First-principles data

We ran r²SCAN+rVV10//rev-vdW-DF2 on loss of one F atom from adsorbed SiCl$_3$F to the surface, forming SiCl$_3$* and F*, on Si-terminated WSi$_2$(112) in the tetragonal phase (remark: the same calculation in rev-vdW-DF2 missed its lab check; a lower path, on which other bonds change too, may exist; only an estimate, as no saddle converged) and found that its energy barrier for the surface reaction from the adsorbed initial state is 0.88 eV and its E$_a$,app (from the gas-phase reactant) is 0.47 eV.

When the transfer of a cyclo[CCHCHCHCH] ligand from Ni(cyclo[CCHCHCHCH])(NO)* to the Si-terminated NiSi$_2$(111) surface, leaving Ni(NO)* is calculated with RPBE//rev-vdW-DF2, the energy barrier for the surface reaction from the adsorbed initial state is 0.92 eV.

We ran RPBE//rev-vdW-DF2 on the decomposition of surface-bound CH$_3$CCH to surface-bound CH$_3$CC and hydrogen adatom on Ru(10-11) and found that its energy barrier for the surface reaction from the adsorbed initial state is 0.48 eV and its E$_a$,app (from the gas-phase reactant) is -1.85 eV.

When the formation of CHCHCCH* and CH* from CHCHCHCCH* on (10-11)-oriented hexagonal MoSi$_2$ with a terminating Si layer is calculated with optB88-vdW//rev-vdW-DF2 (remark: the same calculation in rev-vdW-DF2 missed its lab check), the energy barrier for the surface reaction from the adsorbed initial state is 1.34 eV.

When the reaction CCCHCCHO* → CCCHCCO* + H* on Cu(111) is calculated with r²SCAN+rVV10//rev-vdW-DF2 (remark: the same calculation in rev-vdW-DF2 missed its lab check), the energy barrier for the surface reaction from the adsorbed initial state is 0.91 eV.

We ran r²SCAN+rVV10//rev-vdW-DF2 on *AlHCl → *AlCl + *H on RuAl(100) (Al-terminated) (remark: the same calculation in rev-vdW-DF2 missed its lab check) and found that its energy barrier for the surface reaction from the adsorbed initial state is 1.16 eV.

When the reaction SiHF* → SiF* + H* on Rh(211) is calculated with RPBE//rev-vdW-DF2, the energy barrier for the surface reaction from the adsorbed initial state is 0.16 eV.

When the reaction Ir(Me-amd)* → Ir* + Me-amd* on Ir(111) (Me-amd: N,N'-dimethylacetamidinate) is calculated with RPBE//rev-vdW-DF2, the energy barrier for the surface reaction from the adsorbed initial state is 1.25 eV.

When the reaction H2* → 2 H* on Mo(321) is calculated with r²SCAN+rVV10//rev-vdW-DF2 (remark: the same calculation in rev-vdW-DF2 missed its lab check; it probably has a faster way to split), the energy barrier for the surface reaction from the adsorbed initial state is 0.01 eV and the E$_a$,app (from the gas-phase reactant) is -0.56 eV.

We ran rev-vdW-DF2 on the reaction Ni(cyclo[C(CHCH3)CHCHCHCH])(EtCp)* → Ni(EtCp)* + cyclo[C(CHCH3)CHCHCHCH]* on Ni-terminated δ-Ni2Si(100) (axes b < a < c) (remark: this method missed its lab check; the saddle has no imaginary mode on a rigid slab; the barrier may be too low, as DFT didn't follow the whole path) and found that its energy barrier for the surface reaction from the adsorbed initial state is 0.55 eV.

We ran RPBE//rev-vdW-DF2 on the reaction Ti(N(CH3)2)2Cl* → Ti(N(CH3)2)Cl* + N(CH3)2* on Si-terminated C49-TiSi2(021) (axes a < c < b) and found that its energy barrier for the surface reaction from the adsorbed initial state is 0.02 eV.

When the decomposition of surface-bound CH$_3$NC(CH$_3$)NCH$_2$ to surface-bound CH$_3$NC(CH$_3$)NCH and hydrogen adatom on Ni(111) is calculated with optB88-vdW//rev-vdW-DF2 (remark: the same calculation in rev-vdW-DF2 missed its lab check), the energy barrier for the surface reaction from the adsorbed initial state is 0.68 eV and the E$_a$,app (from the gas-phase reactant) is -1.92 eV.

We ran optB88-vdW//rev-vdW-DF2 on dissociation of adsorbed O$_2$ into 2 O adatoms on the Si-terminated Mo$_5$Si$_3$(110) surface (remark: the same calculation in rev-vdW-DF2 missed its lab check; it probably has a faster way to split) and found that its energy barrier for the surface reaction from the adsorbed initial state is 0.03 eV and its E$_a$,app (from the gas-phase reactant) is -2.84 eV.

We ran rev-vdW-DF2 on the decomposition of surface-bound CH$_3$C(CH$_2$)(CH$_3$)N to surface-bound CH$_3$C(CH$_2$)CH$_3$ and nitrogen adatom on W(110) (remark: this method missed its lab check) and found that its energy barrier for the surface reaction from the adsorbed initial state is 0.71 eV.

When the reaction Ta(N(CH3)2)(NH3)* → Ta(HN(CH3)2)(NH2)* on N-terminated ε-TaN(10-11) is calculated with rev-vdW-DF2 (remark: this method missed its lab check), the energy barrier for the surface reaction from the adsorbed initial state is 0.87 eV.

We ran rev-vdW-DF2 on *CH$_3$C(CH$_2$)NCH → *CH$_2$C(CH$_2$)NCH + *H on CoSi$_2$(111) (Si-terminated) (remark: this method missed its lab check) and found that its energy barrier for the surface reaction from the adsorbed initial state is 1.01 eV.

We ran rev-vdW-DF2 on the reaction Al(EtCp)Cl* → AlCl* + (EtCp)* on Al/Ir-terminated IrAl(110) (remark: this method missed its lab check) and found that its energy barrier for the surface reaction from the adsorbed initial state is 0.27 eV.

When cleavage of SiCl$_2$N(CH$_3$)$_2$* into N(CH$_3$)$_2$* and SiCl$_2$* on PtSi(011) terminated by Si (axis convention b < a < c) is calculated with rev-vdW-DF2 (remark: this method missed its lab check), the energy barrier for the surface reaction from the adsorbed initial state is 0.67 eV.

We ran RPBE//rev-vdW-DF2 on the elementary step AlH(CH$_3$)$_2$* → Al(CH$_3$)$_2$* + H* over Al/Sc-terminated Al$_3$Sc(111) with 16.4 Al adatoms per nm² (1.16 nm² cell) (remark: the surface itself rearranges; the layer rearranges into a lower form than its reference; an adsorbed state may be short-lived; the barrier may be too high, as the path starts above the reactants' lowest state; counts from the reactant's rearranged layer) and found that its energy barrier for the surface reaction from the adsorbed initial state is 0.57 eV and its E$_a$,rev (from separately adsorbed products) is 0.24 eV.

We ran r²SCAN+rVV10//rev-vdW-DF2 on the decomposition of chemisorbed or physisorbed H$_2$O to surface-bound OH and H on Ni/Si-terminated NiSi(111) (remark: the same calculation in rev-vdW-DF2 missed its lab check) and found that its energy barrier for the surface reaction from the adsorbed initial state is 0.31 eV and its E$_a$,app (from the gas-phase reactant) is -0.47 eV.